DFT results

Mg0.875Mn0.125Te (space group P63mc), random alloy; HSE06 hybrid DFT; theoretical bandgap 3.30 eV
Ru (0001)–LiGaO2 (100) (β-NaFeO2 structure) interface; r2SCAN+rVV10 with HSE06 band edges; Schottky barrier height for electrons 1.82 eV
a-Hf–Si–O (16.7 at.% Hf, 16.7 at.% Si and 66.7 at.% O), chromium atom occupying a hafnium site (Cr_Hf); HSE06 hybrid DFT (remark: this method missed its lab check; a learned potential made the glass); std. dev. over sites, vertical level vs. VBM, +2 → +1 0.49 eV; std. dev. over sites, vertical level vs. VBM, +1 → 0 0.48 eV; std. dev. over sites, vertical level vs. VBM, 0 → +1 0.27 eV; std. dev. over sites, vertical level vs. VBM, 0 → -1 0.60 eV; std. dev. over sites, vertical level vs. VBM, -1 → 0 0.52 eV; std. dev. over sites, vertical level vs. VBM, -2 → -1 0.79 eV
tetragonal AuZr2Hf (space group P4/mmm); r2SCAN meta-GGA; Vzz at the Au nucleus -17.8 ×10²¹ V/m²; Au quadrupolar asymmetry parameter ηQ 0.00; magnitude of CQ(Au) 235 MHz; maximum gold nuclear quadrupole resonance (NQR) frequency 118 MHz
tetragonal Pt9VMg2 (space group P4/mmm); r2SCAN+SOC; magnetic anisotropy energy density -0.33 MJ/m³; E_MAE -0.37 meV per magnetic atom
BaAu2SnS4 (space group C2221); HSE06+SOC; S (undoped, τ ∝ 1/DOS, 600 K) -328 μV K⁻¹
rhombohedral AuCu6Pd12 (space group R-3), 197Au nuclear gamma resonance (NGR) spectrum; r2SCAN meta-GGA; Mössbauer quadrupole splitting of gold -0.17 mm/s; Vzz at the Au nucleus -1.61 ×10²¹ V/m²; Au quadrupolar asymmetry parameter ηQ 0.00
tetragonal Al2Os2LaB (space group P4/mmm); r2SCAN meta-GGA; magnitude of CQ(Os) 428 MHz; maximum osmium nuclear quadrupole resonance (NQR) frequency 231 MHz
trigonal Ti2CrTe6 (space group P-3m1); r2SCAN+SOC; orbital contribution to the Cr magnetic moment with spins oriented along the c axis 0.011 Bohr magnetons; m_orb(Cr) for M ∥ a 0.018 Bohr magnetons
cubic AuAgMg3 (space group Pm-3m); r2SCAN meta-GGA; Vzz at the Au nucleus -7.33 ×10²¹ V/m²; Au quadrupolar asymmetry parameter ηQ 0.00; magnitude of CQ(Au) 97.0 MHz; maximum gold nuclear quadrupole resonance (NQR) frequency 48.5 MHz
sulvanite-type Cu3VTe4 (space group P-43m); HSE06+SOC; thermoelectric power of the undoped crystal at 600 K 458 μV K⁻¹; thermoelectric power of the undoped crystal at 900 K 369 μV K⁻¹
Os3Hf/amorphous SiO2 interface; r2SCAN meta-GGA (remark: a learned potential made the glass); unrelaxed work of adhesion 1.706 J m-2
monoclinic Ag2YF6 (space group C2/m); r2SCAN shifted to the HSE06 gap; direct contribution to the absorption coefficient at 589 nm 2.7 per μm
monoclinic Au2NaRb3As2 (space group Pm); r2SCAN+rVV10; magnitude of CQ(Au) 674 MHz; maximum gold nuclear quadrupole resonance (NQR) frequency 339 MHz
monoclinic rubidium tetrabromoaurate (space group P21/c); r2SCAN+rVV10; Vzz at the Au nucleus 5.01 ×10²¹ V/m²; Au quadrupolar asymmetry parameter ηQ 0.59
orthorhombic Pd2IrV (space group Ama2); r2SCAN meta-GGA; Vzz at the Ir nucleus -7.30 ×10²¹ V/m²; Ir quadrupolar asymmetry parameter ηQ 0.90; magnitude of CQ(Ir) 144 MHz; maximum iridium nuclear quadrupole resonance (NQR) frequency 81.1 MHz